Y7Ru2Te2 (001) [Imm2, No. 44] (outermost layer Te, subsurface Y2Te) was studied in DFT (r2SCAN), where its work function Φ equals 3.69 eV.
The (10-10) surface of NdCuSi [P63/mmc] (ending in CuSi over CuSi) was studied in DFT (r2SCAN), where its work function Φ equals 4.60 eV.
Within DFT (r2SCAN), VAl10 (111) [Fd-3m, No. 227] (outermost layer 3 Al, subsurface VAl3) is found to have a work function Φ of 4.42 eV.
Y3Cu2 (110) [Cmmm, No. 65] (outermost layer Y, subsurface Cu) was studied in DFT (r2SCAN), where its work function Φ equals 3.20 eV.